Simulation summary

formula; method; remark; out-of-plane static dielectric constant of the film
MgAl₂O₄(100)/Pt(100) junction; r2SCAN+rVV10; this method missed its lab check; 7.96
Aea2 Si2CN4(100) on Fm-3m Ni(110); r2SCAN+rVV10; this method missed its lab check; 5.12
monoclinic Al₂O₃(100)/WSe₂ monolayer junction; r2SCAN+rVV10; this method missed its lab check; 8.13
monoclinic Al₂O₃(100)/RuO₂(101) junction; r2SCAN+rVV10; this method missed its lab check; 8.12
Lu₂O₃(110)/Au(110) junction; r2SCAN+rVV10; this method missed its lab check; 12.4
Pca21 HfO2(100) on Fm-3m Cu(100); r2SCAN+rVV10; this method missed its lab check; 18.5
SrHfO₃(010)/Rh(100) junction; r2SCAN+rVV10; this method missed its lab check; 28.6
Pnma SrZrO3(010) on Fm-3m Ir(100); r2SCAN+rVV10; "it rests on a soft mode; this method missed its lab check"; 34.5